r²SCAN gives LaSiTe₃ (space group No. 14) an E_form of -1.0 eV/atom.

r2SCAN+U predicts that Mg₃VO₄ (space group No. 139) has an E_form of -2.8 eV/atom.